CuInP<sub>2</sub>S<sub>6</sub>-type monolayer of CuYP<sub>2</sub>S<sub>6</sub>, uniform polarization reversal at fixed lattice, starting with the dipole pointing up, s is the path length over all atoms by r²SCAN+rVV10 (remark: not checked against measurements) -> V(top vacuum) − V(bottom vacuum) at s = 0.29 Å 0.42 V, V(top vacuum) − V(bottom vacuum) at s = 0.58 Å 0.33 V, V(top vacuum) − V(bottom vacuum) at s = 0.9 Å 0.20 V, V(top vacuum) − V(bottom vacuum) at s = 1.2 Å 0.08 V, V(top vacuum) − V(bottom vacuum) at s = 1.51 Å 0.00 V